Calculated properties

| Crystal | Symmetry | System | Method | Remark | Result |
|---|---|---|---|---|---|
| gas-phase reaction Hf(MeCp)2(CH3)2 + SiF(OH)(OSiH3)2 → Hf(OSiF(OSiH3)2)(MeCp)(CH3)2 + MeCpH | - | second reactant: a molecular model of a silanol beside a fluoride; surface modeled: silica; MeCpH: 1-methylcyclopentadiene | r2SCAN-D4//ωB97X-D3(BJ) | not checked against measurements | reaction enthalpy at 298 K -24.3 kJ/mol |
| Ru/o-ZrO2/Ru stack in short circuit ((111)-oriented Pca2_1 film, (0001)-oriented metal) | - | 6 cation planes thick, hcp Ru strained to fit the film, abrupt single-domain model, polarization counted from cubic fluorite, with 1/2 O removed for each outermost cation at its top interface, at the top electrode | PBEsol with a finer k-mesh on r2SCAN+rVV10 geometries | the same calculation in r2SCAN+rVV10 missed its lab check; includes any change in the interface's bonding | change in the electron barrier on polarization switching (pointing away from the electrode minus toward it) -0.01 eV |
| clean AlN(0001) slab with Al adatoms in 2×2 periodicity | - | reaction NH2N(CH3)2(g) → NH2* + N(CH3)2* (dissociative adsorption; NH2 goes to the Al rest atom and N(CH3)2 to the Al adatom) at an adatom and the nearest rest atom (bare Al and bare Al), cell area 1.00 nm² | transition-state theory on r2SCAN+rVV10 | this method missed its lab check on barriers | log10 of the rate constant of crossing the barrier in s⁻¹ (from the adsorbed state, 1100 °C) 11.9; log10 of the rate constant of crossing the barrier in s⁻¹ (from the adsorbed state, 1350 °C) 12.1; log10 of the rate constant of crossing the barrier in s⁻¹ (from the adsorbed state, 1600 °C) 12.3 |
| ferroelectric LiNbO3 | - | Sr_Nb, using elemental reference phases for the atomic chemical potentials | r2SCAN with HSE06 band edges | not converged with the cell's size; not checked against measurements | formation energy with Fermi level in mid gap 5.36 eV; most stable charge with Fermi level in mid gap -3 e |
| amorphous Ga-Zn oxide (Ga:Zn = 1:2) | - | O atom (bonded to 1 Ga and 3 Zn at 1.90 to 2.30 Å) (the higher in coupling of 2 such), defect-free, quenched sample 5 | LAK on r2SCAN geometries | such values missed their lab check; a learned potential made the glass | quadrupole coupling C_Q of ¹⁷O 4.66 MHz |
| hydroxylated m-HfO2(-111) (2.3 terminal OH and 2.3 μ-OH per nm²) | - | band of the symmetric Hf-O stretch of OH bonded to two Hf (mixed with the bend of OH bonded to two Hf; one mode per cell) at the reacting site after the step OH* + MeSO3H → O3SMe* + H2O, 1.3 nm² surface cell | GGA-PBEsol | not checked against measurements; the product may have lower forms; less sure, as it couples to atoms that were held | infrared intensity (per cell, field normal to the surface) 8.8 km/mol |
| cristobalite-like GeSe2 | I-42d | Li_Ge | r2SCAN+rVV10 | this charge state isn't settled | local moment on the Li atom (charge +2, in its PAW sphere) 0.00 μB; local moment on the Li atom (charge 0, in its PAW sphere) 0.00 μB |
| layered hexagonal (held flat) GaN with Be on 16.7% of the cation sites and Hf on 16.7% of the cation sites | - | stress-free, one quasi-random Ga32Be8Hf8N48 cell | r2SCAN+rVV10 | not checked against measurements | energy relative to the wurtzite phase 295.0 meV per formula unit |
| amorphous phase of In-Ga-Zn-O with 1:4:1 cation stoichiometry | - | O atom (bonded to 3 Ga; 2.46 Å from the defect) at an O vacancy holding one H (charge -1; as H on metal; the missing O was bonded to 1 In and 3 Ga; nearest metals Ga at 1.8 Å, Ga at 2.0 Å, In at 2.5 Å, Ga at 2.5 Å and Ga at 3.1 Å) | LAK on r2SCAN geometries | such values missed their lab check; a learned potential made the glass; metals trap two of the electrons, and in HSE06 such forms are almost never as stable as charge +1 | quadrupole coupling C_Q of ¹⁷O 4.38 MHz |
| amorphous In-Zn oxide (In:Zn = 1:1) | - | Zn atom (bonded to 4 O; 2.82 Å from the defect) at an O vacancy holding one H (charge -1; as H on metal; the missing O was bonded to 3 In; nearest metals In at 2.1 Å, In at 2.2 Å, In at 2.3 Å, Zn at 3.1 Å and Zn at 3.2 Å) | r²SCAN | such values missed their lab check; a learned potential made the glass; it may ionize in a larger cell; metals trap two of the electrons, and in HSE06 such forms are almost never as stable as charge +1 | quadrupole coupling C_Q of ⁶⁷Zn 21.7 MHz; field-gradient asymmetry η 0.73 |
| Ta at the Σ19 (331)[1-10] symmetric tilt grain boundary in fcc Cu | - | 0.9 solute atoms per nm² | RPBE | the same calculation in r2SCAN missed its lab check | segregation energy from its most stable site in bulk Cu (negative if bound) (most stable site) -0.41 eV |
| CoSi | P213 | freestanding 1.75 nm thick membrane with (100) surface orientation, made, 32-atomic-layer slab, both surfaces Co/Si-terminated and cut 0.87 Å above the next Co/Si layer, ordered N adlayer on the top surface at 5.2 atoms/nm² | RPBE on rescaled r2SCAN geometries | this method missed its lab check on elements' work functions | work function (mean of the top and bottom faces) 4.68 eV |
| TaB2 | P6/mmm | Mg_Ta | PBEsol on r2SCAN geometries | not checked against measurements | solution energy (against bulk Mg and bulk Ta) 0.63 eV |
| Ta | Im-3m | Cl interstitial at a ⟨100⟩ edge dislocation, Burgers vector b = ⟨100⟩, ξ = ⟨011⟩, glide on (011), linear defect density of 1 per 9.3 Å | r2SCAN on PBEsol geometries | this method missed its lab check | binding energy to the dislocation (positive if they attract) 2.77 eV |
| diamond cubic Si | Fd-3m | interstitial Co, charge 0, spin 1/2, about D3d symmetry, nucleus: Si with 4 Si at 2.36 Å, 5.88 Å from the atom with the most spin, mean of 2 alike | DD-PBE0 on HSE06 geometries | not HSE06's ground state; the isotropic part lacks core polarization | isotropic ²⁹Si hyperfine coupling a -1.00 MHz; axial ²⁹Si hyperfine coupling b (A∥ = a + 2b) -0.23 MHz |
| amorphous In-Ga-Zn oxide (In:Ga:Zn = 3:2:1) | - | Ga atom (bonded to 4 O; 2.94 Å from the defect) at an O vacancy (charge +2; the missing O was bonded to 1 In and 2 Ga; nearest metals Ga at 1.7 Å, In at 2.4 Å, Ga at 2.9 Å, Ga at 3.0 Å and In at 3.4 Å) | LAK on r2SCAN geometries | such values missed their lab check; a learned potential made the glass; includes a lasting rearrangement of the glass; the sign means little, as η is near 1 | quadrupole coupling C_Q of ⁷¹Ga -12.8 MHz |
| gaseous MnCp(CO)2(PH3) | - | name: dicarbonyl(cyclopentadienyl)(phosphine)manganese | ωB97M-V//ωB97X-D3(BJ) | - | Mn 3d share of the orbital emptied by vertical ionization 74 %; C 2p share of the orbital emptied by vertical ionization 12 %; O 2p share of the orbital emptied by vertical ionization 6 %; H 1s share of the orbital emptied by vertical ionization 5 %; root-mean-square radius of the orbital emptied by vertical ionization 1.5 Å |
| SiH2Cl2* → SiHCl2* + H* on the Si-terminated CoSi2(111) surface with 1.3 iPr-amd/nm² preadsorbed | - | 1.49 nm² cell, iPr-amd: N,N'-diisopropylacetamidinate | RPBE//rev-vdW-DF2 | not checked against measurements | reaction energy (each species adsorbed separately) -0.11 eV |
| one CH4 molecule on a suspended h-BN monolayer with an H-passivated 13-atom hole (three rings sharing one B), one H on each of its 9 rim atoms | - | - | r2SCAN+rVV10 | r2SCAN+rVV10 missed its lab check on the few such cases measured; only a gas that has settled in a well meets a barrier | energy relative to the free gas (at the transition state for passing through) -0.164 eV |
| gaseous TaCl2I | - | name: dichloroiodotantalum | binary-encounter-Bethe (BEB) theory on G0W0 levels//ωB97X-D3(BJ) | not checked against measurements; a ground state's spin is unsure | peak total electron-impact ionization cross section 17.5 Å²; electron energy at the peak of the ionization cross section 61 eV |
| gas-phase oxidative addition Ru(Me-amd)2(CO) + CH3CH2I → Ru(Me-amd)2(C2H5)I(CO) | - | Me-amd: N,N'-dimethylacetamidinate | r2SCAN-D4//ωB97X-D3(BJ) | the same calculation in ωB97M-V missed its lab check on activation energies; backside and radical paths weren't searched | activation enthalpy at 298 K (from separated reactants, singlet path) 34.7 kJ/mol |
| reaction SiH2Cl2* → SiH2Cl* + Cl* on Si-terminated IrSi(011) (axes b < a < c) precovered with 5.1 F per nm² | - | supercell area of 1.57 nm² | optB88-vdW//rev-vdW-DF2 | the same calculation in rev-vdW-DF2 missed its lab check on clean surfaces' barriers; it may split as it lands; only an estimate, as no saddle converged | activation barrier from the adsorbed reactant 0.82 eV |
| AlH2(N(CH3)2) adsorbed on Al-terminated NiAl(100) | - | - | optB88-vdW//rev-vdW-DF2 | the same calculation in rev-vdW-DF2 missed its lab check on binding energies | harmonic free energy of adsorption at 10 Pa (200 °C) -1.59 eV; harmonic free energy of adsorption at 10 Pa (300 °C) -1.29 eV; harmonic free energy of adsorption at 10 Pa (400 °C) -1.00 eV |
| precursor complex in the gas-phase ligand metathesis of GaH2(CH3) with BH3 giving GaH3 and BH2CH3 | - | spin multiplicity 1 | PBE0-D3(BJ)//ωB97X-D3(BJ) | not checked against measurements | enthalpy at 298 K relative to the separated reactants -160.7 kJ/mol |
| InP | - | N_P–Vac_In center, charge -3, C3v symmetry, local vibrational mode: the highest of 2, 2-fold degenerate | PBEsol at r2SCAN's lattice | - | harmonic wavenumber (64-site cell, one k-point) 565 cm-1 |
| bare m-ZrO2(-111) | - | etch step ClF3(g) → ClF2 (on 1 O) + F (on 1 Zr) (ClF3 breaking its Cl-F bond), cell area 1.33 nm² | r2SCAN+rVV10 | - | zero-point correction to the reaction energy (from the separated reactants to the product) 0.01 eV |
| F_O in amorphous In-Ga-Zn-O (In:Ga:Zn = 5:1:3) | - | O site, original bond lengths Ga–O 1.92 Å, Zn–O 2.14 Å, In–O 2.26 and 2.28 Å | HSE | a learned potential made the glass; not checked against measurements; one site in one model | Fermi level, counted upwards from the conduction band minimum, at which the ion takes two electrons and parts into a neutral O vacancy and a distant ion (charge +1) 0.93 eV |
| Ge_Ga substituent at a Ga dangling-bond site with three N back-bonds near the Si3N4/polar-Al0.25Ga0.75N interfaces | - | 0.6 Å from interface 1 on the Al0.25Ga0.75N side, metal-face Al0.25Ga0.75N(0001) in contact with Si3N4 | r²SCAN | one site in one model; the same calculation in HSE06 missed its lab check | transition level above valence band of Al0.25Ga0.75N (+2/+1) 0.71 eV; transition level above valence band of Al0.25Ga0.75N (+1/0) 1.11 eV |
| clean GaN(10-10) | - | Cl atom (bonded to Si, and to Ga of the surface; Cl-Si 2.48 Å, Cl-surface Ga 2.31 Å) of intact adsorbed Si2Cl6, surface coverage 1.01 nm⁻² | HSE06 ΔSCF on r2SCAN+rVV10 geometries | its lab check passed, but had no case like this; partly dissociated, with a bond stretched by over 18%; at best metastable, as a reacted form is lower | core-level Cl 2p3/2 binding energy (from the vacuum level of the adsorbate-free surface, calibrated to one measured line) 203.97 eV |
| cubic rocksalt (B1) ZnS with 8.33% magnesium substitution on the cation sublattice | - | fully relaxed Zn44Mg4S48 supercell, one special quasi-random structure | r2SCAN+rVV10 | - | effective coordination number of Zn 5.8; mean bond length of Zn 2.519 Å; effective coordination number of Mg 6.0; mean bond length of Mg 2.572 Å; effective coordination number of S 5.8; mean bond length of S 2.523 Å |
| isolated Ru_ad on Pt(111) with a 1/4 ML N adlayer | - | - | RPBE | the same calculation in r2SCAN+rVV10 missed its lab check on metal adatoms; the adatom is metastable, as it's lower once it enters or rearranges the surface; the added element's arrangement is assumed | adsorption energy from the free atom (negative if bound) -4.392 eV |
| TiSi | Pnma | yttrium impurity atoms dissolved, Δμi ≤ 0 and vacancy E_f ≥ 0 as the only bounds on the rich limits, no limits from other compounds | optB86b-vdW on r2SCAN geometries | the same calculation in r2SCAN missed its lab check | equilibrium activation energy of diffusion by Ti vacancies, from its most stable site (Ti-rich) 6.42 eV; equilibrium activation energy of diffusion by Ti vacancies, from its most stable site (Si-rich) 4.87 eV |